DFT results

When Sc₆PtSe₅(010) surface (No. 12) (5.7 Å thick film) is calculated with r2SCAN, the ionization energy is 3.22 eV. We ran rVV10 on BiInTeS₂ (No. 6) and found that its formation energy is -0.41 eV per atom.